crystal, case, functional, remark, result
CH3CHOH adsorbed on Ir(111) precovered with 7.8 Cl per nm², 1.03 nm² cell, RPBE//rev-vdW-DF2, the same calculation in rev-vdW-DF2 missed its lab check on clean surfaces; the search may have missed a lower arrangement of the layer, "formation energy (gas-phase references: CH₄, H₂O, H₂) 3.63 eV; ΔE_ads relative to the clean surface (positive = weaker adsorption) 1.29 eV"
silicon vacancy (V_Si) near the interface of SiO₂ with (110)-oriented Si₀.₇₅Ge₀.₂₅ coherently strained to silicon, "8.5 Å inside Si₀.₇₅Ge₀.₂₅ measured from interface 2, 1 Ge + 3 Si first neighbours, Fermi energy at the top of the Si₀.₇₅Ge₀.₂₅ valence band, μ_Si referenced to Si", r2SCAN, one site in one model; not checked against measurements, E^f (q = -1) 3.81 eV
SiClI adsorbed on Co/Si-terminated CoSi2(110), -, rev-vdW-DF2, this method missed its lab check, "formation energy relative to HCl(g), SiH₄(g), HI(g) and H₂(g) -2.62 eV"
gallium on the aluminum site near the Al₂O₃/GaN(0001) interface, "4.9 Å into the amorphous Al2O3 from interface 2, the N face, (000-1), of GaN against Al2O3, at a site bonded to 5 O, Fermi level at the VBM of GaN, against α-Ga and fcc Al", HSE06, one site in one model; a hybrid's energy for a metal is a doubtful reference; not checked against measurements, E^f (q = 0) 3.03 eV
Rh(CH3C(O)CHC(CH2)O)(acac)2 adsorbed on Rh(100), acac: acetylacetonate, RPBE//rev-vdW-DF2, the same calculation in rev-vdW-DF2 missed its lab check, "E_form using solid Rh and CH₄, H₂O and H₂ gases as references 20.29 eV"
interstitial H near the interface of SiO2 on 4H-SiC(1-100), "1.8 Å into the amorphous SiO2 from interface 2, bonded to 1 O at charge +1, bonded to 1 O at charge -1, Fermi level at the VBM of 4H-SiC, against H2 molecules", HISS, "one site in one model; involves a charge that breaks a bond of the interface's own; the H stays a proton, with its electrons on the stack's own atoms; not checked against measurements", E^f (q = 0) -0.16 eV; E^f (q = -1) 1.82 eV
Zr(cyclo[C(CH2)CHCHCHCH])(MeCp) adsorbed on Al-terminated D023-ZrAl3(110), -, rev-vdW-DF2, this method missed its lab check, "formation energy, ΔE_form, using solid Zr, CH₄ gas and H₂ gas as references 10.32 eV"
O vacancy in amorphous In2O3 (in cells of 150 atoms), "averaged over sites, EF = CBM, ½O₂ reference", HISS, "a learned potential made the glass; not checked against measurements; some of its traps are shallow in r2SCAN, and may ionise in a larger cell", defect formation energy E^f[X^q] for q = 0 3.57 eV
oxygen interstitial defect in amorphous In-Ga-Zn oxide of metal composition In:Ga:Zn = 4:1:1, "at a site where it rests at charge 0 as a peroxide ion, with O bonded to Ga at 2.00 Å, In at 2.26 Å, Zn at 2.30 Å, and O bonded to Zn at 1.99 Å, Ga at 2.03 Å, In at 2.28 Å, Fermi level at the conduction band minimum, against ½O2", HSE06, "a learned potential made the glass; not checked against measurements, and a related check on crystals missed; a single hole may be bound too weakly; one site in one model; includes a lasting rearrangement of the glass", defect formation energy E^f[X^q] for q = -1 0.08 eV
AlHCp adsorbed on Al/Cu-terminated θ-CuAl2(101), -, RPBE//rev-vdW-DF2, "the same calculation in rev-vdW-DF2 missed its lab check; some starts fell apart, so it may be short-lived", "formation energy, ΔE_form, using solid Al, CH₄ gas and H₂ gas as references 6.19 eV"
"SiH₂I(ads) on (Co,Si)-terminated CoSi(100) with CO(ads) already present at 3.4 nm⁻²", periodic surface cell of 1.17 square nanometres, optB88-vdW//rev-vdW-DF2, the same calculation in rev-vdW-DF2 missed its lab check on clean surfaces, "formation energy (gas-phase references: SiH₄, HI, H₂) -2.65 eV; ΔE_ads relative to the clean surface (positive = weaker adsorption) -0.11 eV"
O vacancy near the interface of a SiO₂ layer on the polar faces of Al₀.₂₅Ga₀.₇₅N, "1.4 Å into the amorphous SiO2 from interface 1, the metal face, (0001), of Al0.25Ga0.75N against SiO2, at a site bonded to 1 Ga + 2 Si, Fermi level at the VBM of Al0.25Ga0.75N, against O2 molecules", HSE06, one site in one model; includes a wider rearrangement of the stack; the carrier is trapped on other atoms nearby; not converged with the cell's size; not checked against measurements, E^f (q = +1) 2.07 eV